substitutional As on the Si site (site 5, 8 Ti and 1 Ge neighbors) in the amorphous Ti$_{0.62}$(Si,Ge)0.38 contact film on Si$_{0.5}$Ge$_{0.5}$ (sample 1)
functional: a tunnelling model on HSE06 + spin-orbit coupling
log10 of the specific contact resistance in Ω cm²: -8.70

O hopping along Pb(for Si⁰)-Si³⁺-CH2(for O) at a Si(111)/SiO2 interface, model A (entry 45: Si-Si 2.36 Å, Si-O-Si 141°)
functional: PET-MAD (a learned potential)
ΔE of the hop: 1.05 eV
activation barrier E$_{a}$ for the diffusion jump: 3.63 eV

As substituting for Si in atomic layer 2 of the interface between amorphous Ti$_{0.62}$Si$_{0.38}$ and Si (site 4, coordinated by 1 Ti and 4 Si, sample 2)
functional: r²SCAN
volume change on adding the dopant: 7.68 Å^3
post-dopant-removal residual energy: 0.00029 eV
abs(ΔV) remaining after removal of the dopant: 0.022 Å^3

Si hopping along Si⁴⁺-NH(for O)-Si⁴⁺ in amorphous SiO2, model G (across 21: Si-O-Si 130°)
functional: PET-MAD (a learned potential)
formation energy referenced to the atom in crystalline Si: 3.52 eV
activation barrier E$_{a}$ for the diffusion jump: 0.883 eV